Computed values

Al substitution for Ti at the (011) TB of C54 TiSi2, 1 solute atom per 1.13 nm², axes chosen with a < b < c
functional: PBEsol
remark: not checked against measurements
E_seg,min (from a substitutional site in bulk TiSi2, negative if bound): -0.53 eV